Calculated properties

ordered CdS0.4Se0.4Te0.2 [P1], ordered Cm structure with 47% unlike-atom pairs | r²SCAN | volume: 23.1 Å³ per atom
distrontium iridium tetroxide [P4/mmm] | PBEsol (remark: doubtful: the gap is so narrow that the bands may be inverted) | mean electron mass: 7.96 electron masses